bare Ru(0001) surface, bis(cyclopentadienyl)dihydridomolybdenum adsorbed, slab cell with a surface area of 1.01 nm² by transition-state theory on optB88-vdW//r2SCAN+rVV10 (remark: not checked against measurements; crowded by its periodic images; the adsorbed molecule has a nearly broken bond) → Arrhenius activation energy of molecular desorption at 250 °C 3.70 eV, log10 of the rate coefficient for molecular desorption in s⁻¹ at 150 °C -26.0, log10 of the rate coefficient for molecular desorption in s⁻¹ at 250 °C -17.6, log10 of the rate coefficient for molecular desorption in s⁻¹ at 350 °C -11.9, log10 of the rate coefficient for molecular desorption in s⁻¹ at 450 °C -7.8
diamond cubic silicon, point defect Y<sub>i</sub>, charge +2, spin 1/2, about C3v symmetry, nucleus: Y with 10 Si at 2.55 to 2.87 Å, part of the defect and with the most spin by DFT-HSE06 → net unpaired spin inside the atomic Voronoi polyhedron 0.194 electrons, integrated s spin density inside the atomic PAW sphere 0.003 electrons, N<sub>p</sub>↑ − N<sub>p</sub>↓ in the atom's PAW sphere 0.013 electrons, atomic d spin population ρ<sub>d</sub> (PAW sphere) 0.179 electrons, N<sub>f</sub>↑ − N<sub>f</sub>↓ in the atom's PAW sphere 0.001 electrons
amorphous In-Ga-Zn-O (In:Ga:Zn = 4:1:1), O atom (bonded to 3 In and 1 Ga; 3.11 Å from the defect) at interstitial H (charge -1; as H on metal; nearest metals In at 1.9 Å, In at 2.2 Å, In at 2.5 Å, In at 2.6 Å and Zn at 3.2 Å) by DFT-r2SCAN (remark: not checked against measurements; a learned potential made the glass; usually not the lowest form at this charge; includes a lasting rearrangement of the glass; without the cell's charged background, about 0.2 eV higher per unit of positive charge; with the core hole its sign may differ) → initial-state O 1s core-level binding energy shift relative to the O average in the defect-free film 0.21 eV, O 1s binding energy shift in the initial-state approximation, relative to the same atom without the defect 0.16 eV
gas-phase dissociative ionization e⁻ + HfCl3(NMe2) → HfCl3 + NMe2⁺ + 2 e⁻ by ωB97M-V//ωB97X-D3(BJ) (remark: not checked against measurements; a ground state's spin is unsure; the ion is taken intact, though it has a lower isomer) → 0 K thermochemical limit for the reaction 13.03 eV
gas-phase reaction Sb(NMe2)3 + HF → SbF(NMe2)2 + HNMe2 by r2SCAN-D4//PBE0-D3(BJ) (remark: not checked against measurements; the reactants first form a complex; the barrier from the reactants' complex may be much higher) → one-step barrier height in enthalpy at 298 K with respect to the free reactants -55.4 kJ mol⁻¹
HF adsorbed on fluorinated rutile SnO<sub>2</sub>(110) with 4.7 terminal and 4.7 bridging F per nm², associative (non-dissociative) adsorption at 0.78 nm⁻² by RPA+rSE@PBEsol//r2SCAN+rVV10 (remark: not checked against measurements; depends on the slab's thickness) → adsorption energy, defined as E(adsorbate/surface) − E(surface) − E(free adsorbate) -0.43 eV
pristine Cu(100), ordered monolayer of the thiol C12H26S (R-SH → RS* + ½ H2, R = dodecyl), 2-molecule cell, 4.51 molecules/nm² by r2SCAN+rVV10 on rev-vdW-DF2 geometries (remark: not checked against measurements) → work function Φ of the uncoated substrate 4.65 eV
gas-phase dissociative ionization e⁻ + Sn(allyl)2 → Sn(allyl) + allyl⁺ + 2 e⁻ by PBE0-D3(BJ)//ωB97X-D3(BJ) (remark: not checked against measurements) → 0 K thermochemical limit for the reaction 9.90 eV
amorphous InGaZnO<sub>4</sub> cooled from the melt at 270 K/ps, O atom (neighbours Zn at 1.97 Å (which has 4 O), Zn at 1.97 Å (4 O), Zn at 2.05 Å (4 O), In at 2.20 Å (6 O)), defect-free, melt-quenched sample 4, broadened by 1 eV, energy scale aligned to the experimental peak of ZnO by r2SCAN with a full core hole (remark: such values missed their lab check; a learned potential made the glass) → O K-edge XANES onset energy at σ = 0.25 Mb 532.04 eV, O K-edge absorption centroid position in the 528–548 eV window 538.52 eV, oxygen K-edge absorption peak energy (1st of 3 peaks) 534.6 eV, photon energy of O K-edge absorption peak 2 of 3 544.0 eV, O K-edge photoabsorption peak location (no. 3 of 3) 546.5 eV
one Ni atom adsorbed on 4% biaxially tensile-strained free-standing pristine monolayer h-BN by rev-vdW-DF2 on r2SCAN+rVV10 geometries (remark: the same calculation in r2SCAN+rVV10 missed its lab check) → adsorption energy at the most stable site, relative to the isolated atom (positive = bound) 1.39 eV, ΔE<sub>TS</sub> for atom permeation, referenced to the gas-phase atom 2.48 eV
HfZrO4 [Pc], C on O's site, polar orthorhombic phase, Hf and Zr in alternate (001) planes, charge -1, spin 1/2, on the O site with 2 Hf and 2 Zr at a mean 2.19 Å, about C1 symmetry, nucleus: O with 2 Zr at 2.02 to 2.16 Å and 1 Hf at 2.15 Å, 2.84 Å from the atom with the most spin by DFT-HSE06 (remark: this charge is never the stable one) → N<sub>p</sub>↑ − N<sub>p</sub>↓ in the atom's PAW sphere 0.012 electrons
palladium interstitial embedded in the layer of an unsupported 2H-MoS<sub>2</sub> monolayer by r2SCAN+rVV10 (remark: the same atoms are lower as another defect; not checked against measurements) → neutral-state formation energy with face-centred cubic palladium as the reference phase 6.86 eV